{"compound": "rhombohedral KSn3SbTe5", "space_group": "R-3m", "method": "r²SCAN+rVV10", "net magnetization [μB per atom]": 0.0}
{"compound": "Li5Ti2(N3)N4", "space_group": "R-3m", "method": "r²SCAN+D4", "net magnetization [μB per atom]": 0.0}
{"compound": "wurtz-kesterite Li2ZnSnSe4", "method": "r²SCAN+rVV10", "net magnetization [μB per atom]": 0.0}
{"compound": "hexagonal BaSn3", "space_group": "P63/mmc", "method": "GGA-PBEsol", "net magnetization [μB per atom]": 0.0}
{"compound": "rhombohedral SnNbO3", "space_group": "R3m", "method": "r²SCAN", "net magnetization [μB per atom]": 0.1}
{"compound": "orthorhombic Ba2SrSbN", "space_group": "Cmcm", "method": "r²SCAN+rVV10", "net magnetization [μB per atom]": 0.0}
{"compound": "tetragonal lithium zinc nitride (LiZnN)", "space_group": "P42/mmc", "method": "rev-vdW-DF2", "net magnetization [μB per atom]": 0.0}
{"compound": "orthorhombic Rb2UTiO6", "space_group": "Amm2", "method": "r²SCAN", "net magnetization [μB per atom]": 0.0}